First-principles data

When calcium telluride in P63/mmc is calculated with derived from diffusion Monte Carlo on cohesion (with LDA's fixed nodes) and from the RPA on formation and cohesion (on r²SCAN's orbitals), the cohesive-energy deficit in the random-phase approximation (RPA) is 0.34 eV/atom.

When Al2C2Ca in P-3m1 is calculated with derived from diffusion Monte Carlo on cohesion (with LDA's fixed nodes) and from the RPA on formation and cohesion (on r²SCAN's orbitals), the cohesive-energy deficit in the random-phase approximation (RPA) is 0.33 eV/atom.

We ran derived from diffusion Monte Carlo on cohesion (with LDA's fixed nodes) and from the RPA on formation and cohesion (on r²SCAN's orbitals) on boron oxide-I and found that its cohesive-energy deficit in the random-phase approximation (RPA) is 0.45 eV/atom.

When α-tetraphosphorus pentasulfide is calculated with derived from diffusion Monte Carlo on cohesion (with LDA's fixed nodes) and from the RPA on formation and cohesion (on r²SCAN's orbitals), the cohesive-energy deficit in the random-phase approximation (RPA) is 0.08 eV/atom.

We ran derived from diffusion Monte Carlo on cohesion (with LDA's fixed nodes) and from the RPA on formation and cohesion (on r²SCAN's orbitals) on B6S in Pmna and found that its cohesive-energy deficit in the random-phase approximation (RPA) is 0.39 eV/atom.

We ran derived from diffusion Monte Carlo on cohesion (with LDA's fixed nodes) and from the RPA on formation and cohesion (on r²SCAN's orbitals) on B5CSi in Cm and found that its cohesive-energy deficit in the random-phase approximation (RPA) is 0.37 eV/atom.

We ran derived from diffusion Monte Carlo on cohesion (with LDA's fixed nodes) and from the RPA on formation and cohesion (on r²SCAN's orbitals) on r-boron monosulfide and found that its cohesive-energy deficit in the random-phase approximation (RPA) is 0.26 eV/atom.

We ran derived from diffusion Monte Carlo on cohesion (with LDA's fixed nodes) and from the RPA on formation and cohesion (on r²SCAN's orbitals) on fluorite-type SrCl2 in Fm-3m and found that its cohesive-energy deficit in the random-phase approximation (RPA) is 0.22 eV/atom.

When tetragonal barium carbide is calculated with derived from diffusion Monte Carlo on cohesion (with LDA's fixed nodes) and from the RPA on formation and cohesion (on r²SCAN's orbitals), the cohesive-energy deficit in the random-phase approximation (RPA) is 0.32 eV/atom.

We ran derived from diffusion Monte Carlo on cohesion (with LDA's fixed nodes) and from the RPA on formation and cohesion (on r²SCAN's orbitals) on rock salt lithium bromide and found that its cohesive-energy deficit in the random-phase approximation (RPA) is 0.25 eV/atom.

We ran derived from diffusion Monte Carlo on cohesion (with LDA's fixed nodes) and from the RPA on formation and cohesion (on r²SCAN's orbitals) on MgSO4 in Cmcm and found that its cohesive-energy deficit in the random-phase approximation (RPA) is 0.29 eV/atom.

When boron carbide in Cmc21 is calculated with derived from diffusion Monte Carlo on cohesion (with LDA's fixed nodes) and from the RPA on formation and cohesion (on r²SCAN's orbitals), the cohesive-energy deficit in the random-phase approximation (RPA) is 0.43 eV/atom.

We ran derived from diffusion Monte Carlo on cohesion (with LDA's fixed nodes) and from the RPA on formation and cohesion (on r²SCAN's orbitals) on CaMgTe2 in R-3m and found that its cohesive-energy deficit in the random-phase approximation (RPA) is 0.27 eV/atom.

We ran derived from diffusion Monte Carlo on cohesion (with LDA's fixed nodes) and from the RPA on formation and cohesion (on r²SCAN's orbitals) on silica in P3121 and found that its cohesive-energy deficit in the random-phase approximation (RPA) is 0.34 eV/atom.

We ran derived from diffusion Monte Carlo on cohesion (with LDA's fixed nodes) and from the RPA on formation and cohesion (on r²SCAN's orbitals) on B2O7Sb2Sr in R32 and found that its cohesive-energy deficit in the random-phase approximation (RPA) is 0.23 eV/atom.

When MgBeSiC2 in P3m1 is calculated with derived from diffusion Monte Carlo on cohesion (with LDA's fixed nodes) and from the RPA on formation and cohesion (on r²SCAN's orbitals), the cohesive-energy deficit in the random-phase approximation (RPA) is 0.25 eV/atom.